Calculated properties

Calculations on the gas-phase ion-pair formation e⁻ + Cu(acac)(NMe3) → Cu(NMe3)⁺ + acac⁻ + e⁻ (acac: acetylacetonato) with B2GP-PLYP-D3(BJ)//ωB97X-D3(BJ) (remark: not checked against measurements) yield a thermochemical threshold at 0 K of 6.97 eV.
With B2GP-PLYP-D3(BJ)//ωB97X-D3(BJ), we obtain for the gas-phase dissociative ionization e⁻ + Co(NH2)(iPr-amd) → Co(iPr-amd)⁺ + NH2 + 2 e⁻ (iPr-amd: N,N'-diisopropylacetamidinato) (remark: not checked against measurements) a thermochemical threshold at 0 K of 9.46 eV.
With CCSD(T)//ωB97X-D3(BJ), we obtain for the gas-phase dissociative electron attachment e⁻ + Nb(vinyl)Cl4 → NbCl4 + C2H3⁻ (remark: not checked against measurements; some of this molecule's thresholds have a large triples correction) a thermochemical threshold at 0 K of 1.40 eV.
Calculations on the gas-phase dissociative electron attachment e⁻ + HfCl4(NCMe) → HfCl3(NCMe)⁻ + Cl (NCMe: acetonitrile) with r²SCAN-D4//ωB97X-D3(BJ) (remark: not checked against measurements) yield a thermochemical threshold at 0 K of 1.90 eV.
Calculations on the gas-phase dissociative ionization e⁻ + InMe2(SiMe3) → InMe2 + SiMe3⁺ + 2 e⁻ with CCSD(T)//ωB97X-D3(BJ) (remark: not checked against measurements) yield a thermochemical threshold at 0 K of 8.94 eV.
Calculations on the gas-phase dissociative electron attachment e⁻ + WCl5(OtBu) → WCl5⁻ + OtBu with B2GP-PLYP-D3(BJ)//ωB97X-D3(BJ) (remark: not checked against measurements) yield a thermochemical threshold at 0 K of 0.12 eV.
With r²SCAN-D4//ωB97X-D3(BJ), we obtain for the gas-phase ion-pair formation e⁻ + HfF3(NMe2) → HfF3⁻ + NMe2⁺ (rearranged) + e⁻ (remark: not checked against measurements) a thermochemical threshold at 0 K of 8.88 eV.
With CCSD(T)//ωB97X-D3(BJ), we obtain for the gas-phase dissociative electron attachment e⁻ + Mo(allyl)2 → Mo(allyl)⁻ + allyl (remark: not checked against measurements; a ground state's spin is unsure) a thermochemical threshold at 0 K of 2.57 eV.
Calculations on the gas-phase ion-pair formation e⁻ + SiCl(NMe2) → SiCl⁻ + NMe2⁺ (rearranged) + e⁻ with CCSD(T)//ωB97X-D3(BJ) (remark: not checked against measurements) yield a thermochemical threshold at 0 K of 8.60 eV.
With PBE0-D3(BJ)//ωB97X-D3(BJ), we obtain for the gas-phase dissociative electron attachment e⁻ + Ge(Me-amd)2 → Ge(Me-amd) + Me-amd⁻ (Me-amd: N,N'-dimethylacetamidinato) (remark: not checked against measurements) a thermochemical threshold at 0 K of 1.36 eV.
Calculations on the gas-phase dissociative ionization e⁻ + SnF(hmds) → Sn(hmds) + F⁺ + 2 e⁻ (hmds: bis(trimethylsilyl)amido) with r²SCAN-D4//ωB97X-D3(BJ) (remark: not checked against measurements) yield a thermochemical threshold at 0 K of 22.81 eV.
With B2GP-PLYP-D3(BJ)//ωB97X-D3(BJ), we obtain for the gas-phase dissociative electron attachment e⁻ + AsCl2(OiPr) → AsCl(OiPr) + Cl⁻ (remark: not checked against measurements) a thermochemical threshold at 0 K of -0.15 eV.
With ωB97M-V//ωB97X-D3(BJ), we obtain for the gas-phase ion-pair formation e⁻ + As(NMe2) → As⁻ + NMe2⁺ (rearranged) + e⁻ (remark: not checked against measurements; a ground state's spin is unsure) a thermochemical threshold at 0 K of 7.15 eV.
Calculations on the gas-phase dissociative ionization e⁻ + Ge(NMe2) → Ge + NMe2⁺ (rearranged) + 2 e⁻ with B2GP-PLYP-D3(BJ)//ωB97X-D3(BJ) (remark: not checked against measurements; an atom's spin-orbit lowering may be too small) yield a thermochemical threshold at 0 K of 9.00 eV.
With ωB97M-V//ωB97X-D3(BJ), we obtain for the gas-phase dissociative ionization e⁻ + V(NtBu)F3 → VF3 + NtBu⁺ (rearranged) + 2 e⁻ (remark: not checked against measurements; the double hybrid and the other functionals disagree) a thermochemical threshold at 0 K of 9.36 eV.
Calculations on the gas-phase ion-pair formation e⁻ + Mg(SiMe3)2 → Mg(SiMe3)⁺ + SiMe3⁻ + e⁻ with PBE0-D3(BJ)//ωB97X-D3(BJ) (remark: not checked against measurements) yield a thermochemical threshold at 0 K of 7.25 eV.
With CCSD(T)//ωB97X-D3(BJ), we obtain for the gas-phase dissociative ionization e⁻ + Mo(NtBu)Br → MoBr⁺ + NtBu + 2 e⁻ (remark: not checked against measurements; some of this molecule's thresholds have a large triples correction) a thermochemical threshold at 0 K of 13.04 eV.
Calculations on the gas-phase dissociative ionization e⁻ + SeH(OSiMe3) → Se(OSiMe3) + H⁺ + 2 e⁻ with ωB97M-V//ωB97X-D3(BJ) (remark: not checked against measurements) yield a thermochemical threshold at 0 K of 16.38 eV.
With PBE0-D3(BJ)//ωB97X-D3(BJ), we obtain for the gas-phase dissociative electron attachment e⁻ + NbCl5(SMe2) → NbCl5⁻ + Me2S (remark: not checked against measurements) a thermochemical threshold at 0 K of -2.26 eV.
Calculations on the gas-phase dissociative electron attachment e⁻ + Sc(NMe2)3 → Sc(NMe2)2 + NMe2⁻ with ωB97M-V//ωB97X-D3(BJ) (remark: not checked against measurements) yield a thermochemical threshold at 0 K of 3.29 eV.
Calculations on the gas-phase dissociative electron attachment e⁻ + SbCl2(OSiMe3) → SbCl2 + OSiMe3⁻ with PBE0-D3(BJ)//ωB97X-D3(BJ) (remark: not checked against measurements) yield a thermochemical threshold at 0 K of 0.99 eV.
With PBE0-D3(BJ)//ωB97X-D3(BJ), we obtain for the gas-phase dissociative electron attachment e⁻ + MgCp2(NH3) → MgCp(NH3)⁻ (as loosely held pieces) + Cp (remark: not checked against measurements) a thermochemical threshold at 0 K of 2.54 eV.
With PBE0-D3(BJ)//ωB97X-D3(BJ), we obtain for the gas-phase electron-impact dissociative ionization e + Cr(CO)$_4$(OH$_2$) → Cr(CO)$_3$(OH$_2$)⁺ + CO + 2e (remark: not checked against measurements; a ground state's spin is unsure) a thermochemical threshold at 0 K of 7.74 eV.
Calculations on the process e⁻ + PtF(acac)(g) → PtF(g) + acac⁺(g, rearranged) + 2 e⁻ (acac: acetylacetonato) with PBE0-D3(BJ)//ωB97X-D3(BJ) (remark: not checked against measurements) yield a thermochemical threshold at 0 K of 12.20 eV.
Calculations on the gas-phase dissociative electron attachment e⁻ + ScCl3(NCMe) → ScCl2(NCMe) + Cl⁻ (NCMe: acetonitrile) with CCSD(T)//ωB97X-D3(BJ) (remark: not checked against measurements) yield a thermochemical threshold at 0 K of 1.64 eV.
Calculations on the gas-phase ion-pair formation e⁻ + Co(CO)$_2$(NO)(py) → Co(CO)$_2$(NO)⁻ + pyridine⁺ + e⁻ (py: pyridine) with B2GP-PLYP-D3(BJ)//ωB97X-D3(BJ) (remark: not checked against measurements) yield a thermochemical threshold at 0 K of 8.68 eV.
With CCSD(T)//ωB97X-D3(BJ), we obtain for the gas-phase dissociative ionization e⁻ + CoCl2(NHMe2) → CoCl2 + HNMe2⁺ + 2 e⁻ (remark: not checked against measurements) a thermochemical threshold at 0 K of 9.75 eV.
Calculations on the gas-phase ion-pair formation e⁻ + AlCl2(iPr-amd) → AlCl2⁻ + iPr-amd⁺ (rearranged) + e⁻ (iPr-amd: N,N'-diisopropylacetamidinato) with B2GP-PLYP-D3(BJ)//ωB97X-D3(BJ) (remark: not checked against measurements) yield a thermochemical threshold at 0 K of 8.72 eV.
Calculations on the gas-phase dissociative electron attachment e⁻ + VEt4 → VEt3 + C2H5⁻ with ωB97M-V//ωB97X-D3(BJ) (remark: not checked against measurements) yield a thermochemical threshold at 0 K of 2.15 eV.
With r²SCAN-D4//ωB97X-D3(BJ), we obtain for the gas-phase dissociative ionization e⁻ + ZrPh(OMe)3 → ZrPh(OMe)2 + OCH3⁺ (rearranged) + 2 e⁻ (remark: not checked against measurements) a thermochemical threshold at 0 K of 12.27 eV.
With B2GP-PLYP-D3(BJ)//ωB97X-D3(BJ), we obtain for the gas-phase ion-pair formation e⁻ + Pt(C2Me2)(CO)2 → Pt(C2Me2)(CO)⁻ + CO⁺ + e⁻ (C2Me2: 2-butyne) (remark: not checked against measurements) a thermochemical threshold at 0 K of 14.72 eV.
Calculations on the gas-phase dissociative ionization e⁻ + Sn(allyl)Me3 → SnMe3⁺ + allyl + 2 e⁻ with CCSD(T)//ωB97X-D3(BJ) (remark: not checked against measurements) yield a thermochemical threshold at 0 K of 8.79 eV.